DFT results

We ran DFT (LDA) on monoclinic WMo3O12 (Pm) and found that its theoretical band gap is 1.4 eV.